Simulation summary

DFT (PBEsol) gives Nb6WIr (space group Amm2) a mean density of states in a window of roughly ±0.4 eV centred on EF of 0.685 states/eV per atom.
DFT-LDA predicts that a V_Rh[0] center (site 1 of 3) in MgY4Rh5 (space group P4/mmm) (40-atom cell) has a mean density of states in a window of roughly ±0.4 eV centred on EF of 0.486 states/eV per atom.
HSE06 hybrid DFT predicts that elpasolite Cs2NaYbCl6 has a mean density of states in a window of roughly ±0.4 eV centred on EF of 0.864 states/eV per atom.
r2SCAN+SOC predicts that SrAg3Al2 (space group Cmcm) has a mean density of states in a window of roughly ±0.4 eV centred on EF of 0.364 states/eV per atom.
MS0 gives a Lu_Sc center in Sc2PtPd (space group P4/mmm) (1 in 16) a mean density of states in a window of roughly ±0.4 eV centred on EF of 0.557 states/eV per atom.
mBEEF predicts that a C_B center (9-fold site) in HfNb2B4 (space group Immm) (1 in 20) has a mean density of states in a window of roughly ±0.4 eV centred on EF of 0.192 states/eV per atom.
SOGGA11 gives Ru2IrCo2 (space group R3m) a mean density of states in a window of roughly ±0.4 eV centred on EF of 1.394 states/eV per atom, a spin polarisation near the Fermi level of -4.62 % and a largest on-site spin moment of 0.986 Bohr magnetons.
DFT (PBEsol) predicts that Sr2CaAu2 (space group P4/mbm) has a mean density of states in a window of roughly ±0.4 eV centred on EF of 0.589 states/eV per atom.
rMS-RPBEl gives NbMnPd14 (space group P4/mmm) a mean density of states in a window of roughly ±0.4 eV centred on EF of 1.015 states/eV per atom, a spin polarisation near the Fermi level of -2.66 % and a largest on-site spin moment of 4.074 Bohr magnetons.
HSE06 hybrid DFT gives a V_U[0] center in USeTe (space group Pnma) (24-atom cell) a mean density of states in a window of roughly ±0.4 eV centred on EF of 0.314 states/eV per atom, a spin polarisation near the Fermi level of 5.67 %, a net spin magnetization integrated over the cell of 12.45 Bohr magnetons and a largest on-site spin moment of 1.915 Bohr magnetons.
r2SCAN meta-GGA gives a neutral Hf interstitial in Hf2Se3 (space group P-31c) (40-atom cell) a mean density of states in a window of roughly ±0.4 eV centred on EF of 0.483 states/eV per atom.
r2SCAN meta-GGA gives SrIr2O6 (space group P-31m) a mean density of states in a window of roughly ±0.4 eV centred on EF of 0.583 states/eV per atom, a spin polarisation near the Fermi level of 10.30 % and a largest on-site spin moment of 0.598 Bohr magnetons.
DFT-LDA gives a Ga_Al center (next to 6 Al, 4 Ni and 4 Ru) in RuRhNiAl3 (space group P4mm) (1 in 12) a mean density of states in a window of roughly ±0.4 eV centred on EF of 0.330 states/eV per atom.
HSE06 hybrid DFT predicts that a V_Mo[0] center (site 4 of 7) in Ta2Mo13 (space group P-1) (30-atom cell) has a mean density of states in a window of roughly ±0.4 eV centred on EF of 0.477 states/eV per atom.
r2SCAN meta-GGA gives a Fe_Ru center (8-fold site) in Ru2RhCoAl4 (space group R3m) (1 in 8) (remark: doubtful) a mean density of states in a window of roughly ±0.4 eV centred on EF of 0.321 states/eV per atom, a spin polarisation near the Fermi level of -7.52 %, a net spin magnetization integrated over the cell of 1.737 Bohr magnetons and a largest on-site spin moment of 2.443 Bohr magnetons.
DFT-LDA gives a neutral Se interstitial in MgScSe2 (space group P-3m1) (36-atom cell) a mean density of states in a window of roughly ±0.4 eV centred on EF of 0.287 states/eV per atom.
OFR2 gives a Bi_Sb center in Mg2RhNiSb2 (space group C2/c) (1 in 8) a mean density of states in a window of roughly ±0.4 eV centred on EF of 0.577 states/eV per atom.
r2SCAN meta-GGA gives TaPt3Se6Te2 (space group P3m1) a mean density of states in a window of roughly ±0.4 eV centred on EF of 0.341 states/eV per atom.
DFT-LDA gives CrPt6Cu (space group Fm-3m) a mean density of states in a window of roughly ±0.4 eV centred on EF of 1.130 states/eV per atom, a spin polarisation near the Fermi level of 19.41 % and a largest on-site spin moment of 2.440 Bohr magnetons.
DFT (PBEsol) predicts that C substituting for N in LaN2 (space group I4/mmm) (4.17% C) has a mean density of states in a window of roughly ±0.4 eV centred on EF of 0.546 states/eV per atom.
HSE06 hybrid DFT predicts that Co substituting for Nb (4-fold site) in gamma-Nb4N3 (space group I4/mmm) (25% Co) has a mean density of states in a window of roughly ±0.4 eV centred on EF of 0.422 states/eV per atom.
r2SCAN meta-GGA gives Ca2MgInO (space group P4/mmm) a mean density of states in a window of roughly ±0.4 eV centred on EF of 0.293 states/eV per atom.
r2SCAN meta-GGA predicts that a Se_P center in In3GaPSb3 (space group R3m) (1 in 4) has a mean density of states in a window of roughly ±0.4 eV centred on EF of 0.120 states/eV per atom.
HSE06 hybrid DFT gives a Pt_Ti center in Cu3Au-type TiIr3 (1 in 8) a mean density of states in a window of roughly ±0.4 eV centred on EF of 0.522 states/eV per atom.